Computed values

| Crystal | Space group | System | Method | Result |
|---|---|---|---|---|
| rock-salt GaTe | Fm-3m | (001) surface, 11.6 Å film | DFT (PBEsol) | DOS near E$_{F}$ (about ±0.2 eV) 0.374 states/eV per atom |
| triclinic Ca$_{3}$Pt$_{4}$Zn$_{7}$ | #2 | Mg at the Zn position (next to 3 Pt and 5 Zn), substitution level 1/14 | DFT (PBEsol) | substitution energy -0.12 eV |
| rhombohedral Pb$_{2}$ZrSnO$_{6}$ | #146 | - | MACE-MPA-0 (machine-learned potential) | Voigt–Reuss–Hill shear modulus 52.07 GPa; Hill-averaged Young's modulus 133.7 GPa; ω$_{max}$(Γ) of the simulation cell 699.8 cm-1; ΔE$_{mix}$ vs. R3c PbSnO$_{3}$ and R3c PbZrO$_{3}$ -8.539 meV per atom; ν$_{H}$ 0.283; longitudinal wave velocity of the polycrystalline aggregate 4.578 km/s |
| RhCo3Ni2 | P3m1 | (11-20) surface, 6.3 Å film | HSE06 hybrid DFT | calculated electronic band gap 0.00 eV |